{"formula": "gaseous Ge(OH)3", "case": "name: trihydroxogermanium", "xc": "ωB97X-D3(BJ)", "Hirshfeld charge on the Ge atom [e]": 0.48, "Hirshfeld charge on each hydroxo ligand [e]": -0.16, "Hirshfeld spin population on the Ge atom": 0.62, "Hirshfeld spin population on each hydroxo ligand": 0.12}
{"formula": "gaseous GeHMe2Cl⁻", "case": "doublet, anion of: chlorodimethylgermane", "xc": "ωB97X-D3(BJ)", "remark": "the ion is at best metastable", "Hirshfeld charge on the Ge atom [e]": 0.12, "Hirshfeld charge on the lone H on the central Ge [e]": -0.14, "Hirshfeld charge on each methyl ligand [e]": -0.20, "Hirshfeld charge on the Cl atom [e]": -0.57, "Hirshfeld spin population on the Ge atom": 0.61, "Hirshfeld spin population on the lone H on the central Ge": 0.11}